First-principles data

compound & space group & case & theory & remark & weakest principal silicon-29 hyperfine coupling [MHz] & ²⁹Si A-tensor principal component of second-largest magnitude [MHz] & ²⁹Si A-tensor eigenvalue of greatest magnitude [MHz] \\
\hline
α-quartz SiO₂ & - & copper atom occupying a silicon lattice site, charge -1, spin 1, about C2 symmetry, nucleus: Si with 4 O at 1.59 to 1.63 Å, 3.11 Å from the atom with the most spin, mean of 2 alike & HSE06 & the isotropic part lacks core polarization & 0.13 & -0.37 & -3.87 \\
4H-SiC & P6₃mc, #186 & native carbon interstitial neighboring a fluorine interstitial, 4H polytype, charge -2, spin 1/2, about Cs symmetry, nucleus: Si with 5 C at 1.86 to 1.95 Å, 1.87 Å from the atom with the most spin & HSE06 & the isotropic part lacks core polarization & 21.3 & 21.7 & 22.1 \\
Si-I & - & arsenic interstitial, charge 0, spin 1/2, about Cs symmetry, nucleus: Si with 4 Si at 2.36 Å, 5.29 Å from the atom with the most spin, mean of 2 alike & HSE06 & the isotropic part lacks core polarization & -13.8 & -14.0 & -17.0 \\
Si2N2O & Cmc21 & O on N's site next to a vacancy of N, charge +1, spin 1/2, about C1 symmetry, nucleus: Si with 1 O at 1.63 Å and 1 N at 1.74 Å, 2.56 Å from the atom with the most spin & HSE06 & this charge is never the stable one; the isotropic part lacks core polarization & -5.24 & 74.3 & 79.3 \\
β-Si₃N₄ & - & phosphorus atom occupying a silicon lattice site neighboring a nitrogen monovacancy, charge -3, spin 1/2, on the N site with 3 Si at a mean 1.74 Å, about Cs symmetry, nucleus: Si with 4 N at 1.63 to 1.78 Å, 4.07 Å from the atom with the most spin & HSE06 & its atoms moved far from the named sites; the isotropic part lacks core polarization & -21.3 & -21.4 & -28.6 \\
zinc blende SiGe & - & carbon atom occupying a silicon lattice site neighboring a silicon monovacancy, an ordered alloy, charge -1, spin 1/2, about Cs symmetry, nucleus: Si with 4 Ge at 2.39 to 2.50 Å, 4.29 Å from the atom with the most spin, mean of 2 alike & HSE06 & the ground state is unsure; may be spin-contaminated; rough, as it's sensitive to the k-mesh; the isotropic part lacks core polarization & 7.85 & 9.12 & 15.9 \\